DFT-LDA predicts that tetragonal SrSnF4 [P4/nmm] has a mean electron effective mass of 0.67 m_e.